First-principles data

Compound	Space group	Functional	Result
Sc4MgCu	P4/mmm	r²SCAN	ε2 at 3 eV excluding the intraband (Drude) term 8.8; ε2 at 5 eV excluding the intraband (Drude) term 5.3
Sc5Ge2Bi2	Cmce	r²SCAN	real part of the dielectric constant at a wavelength of 633 nm 6.2; Im(ε) at 633 nm 16